Calculated properties

1. isolated system of one neutral zinc atom and one neutral antimony atom, lowest-energy state found, separate α and β spatial orbitals: scalar-relativistic PBE0 (remark: unlike r2SCAN's) net number of unpaired electrons at 0.35 Å 3
2. pristine (100) surface of TiN, reaction MoCp2H2 → MoH2(C5H5)* + C5H5* (MoCp2H2 = bis(cyclopentadienyl)dihydridomolybdenum) at a full inhibitor layer of aniline (bound by aniline → C6H6N* + ½ H2; 4.5 per nm²), surface cell area 1.78 nm², p = 10 Pa: transition-state theory on rev-vdW-DF2//r2SCAN+rVV10 (remark: not checked against measurements; from a constrained structure, not a true saddle; the inhibitors move aside, over an unknown barrier; with estimated vibrations) log10 of the reactive sticking coefficient at 250 °C -45.5
3. B20 CoSi (space group P2_13), Al atom occupying a Co lattice site: DFT (PBEsol) (remark: not checked against measurements) ΔE^f (hydrostatic, ΔV/V0 = -1.5%) 158 meV, ΔE^f (hydrostatic, ΔV/V0 = +1.5%) -154 meV, change in defect formation energy at -2% biaxial strain in the (001) plane 261 meV, change in defect formation energy at +2% biaxial strain in the (001) plane -242 meV, change in defect formation energy at -1% strain under uniaxial stress along [100] 46 meV, change in defect formation energy at +1% strain under uniaxial stress along [100] -45 meV
4. amorphous gallium-zinc oxide (2:1 Ga:Zn), O atom (bonded to 1 Ga and 2 Zn at 1.82 to 1.99 Å) (the higher in coupling of 2 such), pristine structure from quench run 1: r2SCAN meta-GGA (remark: such values missed their lab check; a learned potential made the glass) ¹⁷O NMR quadrupolar coupling parameter C_Q 4.27 MHz, asymmetry parameter of the nuclear quadrupole interaction 0.48